{"formula": "[CH3][N]1[Si]2[N]([CH3])[C]12[CH3] adsorbed on Ru(10-11)", "xc": "r²SCAN+rVV10//rev-vdW-DF2", "remark": "the same calculation in rev-vdW-DF2 missed its lab check; a bond is so stretched that an adsorbate may be little more than its pieces", "formation energy referenced to gas-phase CH4, NH3, SiH4 and H2 [eV]": 1.31}